Simulation summary

formula, case, theory, remark, result
Si-terminated PtSi(011) bearing an OH adlayer (axes b < a < c), 1.58 nm² cell, RPBE//rev-vdW-DF2, "not checked against measurements; the surface itself rearranges; may be far too high, as forms that rebuild the surface were set aside", "average formation energy per adsorbate at a coverage of 6.3 nm⁻², relative to gas-phase H2O and H2 -1.00 eV; average formation energy per adsorbate at a coverage of 11.4 nm⁻², relative to gas-phase H2O and H2 -0.54 eV"
adsorbate layer of Al(CH3) on Al3Ta(110) with Al termination, 1.4 nm² cell, RPBE//rev-vdW-DF2, not checked against measurements; at best metastable in rev-vdW-DF2, "mean formation energy per adsorbate at 12.9 per nm², against Al(s), CH4(g) and H2(g) 1.46 eV"
an adlayer of (CH3)3CN on Si-terminated TaSi2(10-12), 1.53 nm² cell, r²SCAN+rVV10//rev-vdW-DF2, not checked against measurements, "mean formation energy per adsorbate at 0.7 per nm², referenced to CH4(g), NH3(g) and H2(g) 1.88 eV; mean formation energy per adsorbate at 1.3 per nm², referenced to CH4(g), NH3(g) and H2(g) 1.91 eV; mean formation energy per adsorbate at 2.0 per nm², referenced to CH4(g), NH3(g) and H2(g) 1.98 eV; mean formation energy per adsorbate at 2.6 per nm², referenced to CH4(g), NH3(g) and H2(g) 2.04 eV; mean formation energy per adsorbate at 3.3 per nm², referenced to CH4(g), NH3(g) and H2(g) 2.23 eV; mean formation energy per adsorbate at 3.9 per nm², referenced to CH4(g), NH3(g) and H2(g) 2.50 eV"
an adlayer of (CH3)3CN on Si-terminated tetragonal MoSi2(112), 1.65 nm² cell, RPBE//rev-vdW-DF2, not checked against measurements; the surface itself rearranges, "mean formation energy per adsorbate at 4.2 per nm², referenced to CH4(g), NH3(g) and H2(g) 5.00 eV"
adsorbate layer of SiH on NiSi2(111) with Si termination, 1.15 nm² cell, RPBE//rev-vdW-DF2, not checked against measurements, "average formation energy per adsorbate at a coverage of 0.9 nm⁻², relative to gas-phase SiH4 and H2 0.13 eV; average formation energy per adsorbate at a coverage of 5.2 nm⁻², relative to gas-phase SiH4 and H2 -0.21 eV; average formation energy per adsorbate at a coverage of 9.5 nm⁻², relative to gas-phase SiH4 and H2 0.08 eV"
an adlayer of atomic Cl on Si/Ti-terminated C54-TiSi2(131) (axes a < b < c), 1.11 nm² cell, optB88-vdW//rev-vdW-DF2, not checked against measurements; the surface itself rearranges, "adlayer formation energy per adsorbate at 6.3/nm², with gas-phase Cl2 as the reference state -2.40 eV; adlayer formation energy per adsorbate at 7.2/nm², with gas-phase Cl2 as the reference state -2.30 eV; adlayer formation energy per adsorbate at 10.9/nm², with gas-phase Cl2 as the reference state -1.87 eV"
NH2-covered Co/Si-terminated CoSi2(110), 1.21 nm² cell, optB88-vdW//rev-vdW-DF2, not checked against measurements; the surface itself rearranges; at best metastable in rev-vdW-DF2, "average formation energy per adsorbate at a coverage of 14.0 nm⁻², relative to gas-phase NH3 and H2 -0.22 eV"
rhodium (211) surface with adsorbed CN, 1.07 nm² cell, RPBE//rev-vdW-DF2, "the surface itself rearranges; may be far too high, as forms that rebuild the surface were set aside", "mean formation energy per adsorbate at 12.2 per nm², referenced to CH4(g), NH3(g) and H2(g) 3.32 eV"